First-principles data

Formula, Space group, Case, Functional, Remark, Result, experimental value
diamond-cubic Ge (001) surface, -, H-capped slab of thickness 17.3 Å, HSE06, -, IP 4.85 eV, -
InCl (100) surface, "Cmcm, No. 63", 6.4 Å thick film, PBEsol, -, electron affinity (EA) 3.56 eV, -
TiMoN2, "P-6m2, No. 187", "point defect Sn_Mo, doped with 12.5% tin", r2SCAN, -, "near-Fermi-level density of states (DOS, window half-width ≈ 0.4 eV) 0.463 states/eV per atom", -
GaAlNAs (11-20) surface, "P3m1, No. 156", 7.0 Å thick film, PBEsol, -, surface formation energy 0.11 J m⁻², -
BaPb3, R-3m, -, PBE, -, "near-Fermi-level density of states (DOS, window half-width ≈ 0.4 eV) 0.538 states/eV per atom", -
alpha-SnO, P4/nmm, "sheet, 2 layers", PBEsol+D3(BJ), -, electron affinity (EA) 3.59 eV, "SnO (P4/nmm): electron affinity = 3.8 eV (printed film about 4 nm thick, UPS)"
TiNbO4, Cmmm, "(100) surface, 13.4 Å film", PBE, -, "near-Fermi-level density of states (DOS, window half-width ≈ 0.2 eV) 0.491 states/eV per atom", -
HfGeSi4N8, Pm, -, r2SCAN0, -, calculated Eg 5.32 eV, -
Hf4CN3, "Pm-3m, No. 221", "point defect N_C^0, cell size N_atoms = 32", r2SCAN, -, "near-Fermi-level density of states (DOS, window half-width ≈ 0.4 eV) 0.273 states/eV per atom", -
SnGe3Si2N8, "Pm, No. 6", -, PBEsol, doubtful, formation energy per atom -0.36 eV/atom, -
3R-MoSSe, -, "two-dimensional (2D) nanosheet, 2 monolayers", PET-OMAD-S+D3(BJ) (machine-learned potential), -, cleavage energy Ecl 0.94 J m⁻², -
SnGeSSe, Pm, -, HSE06, -, calculated Eg (direct) 1.391 eV, -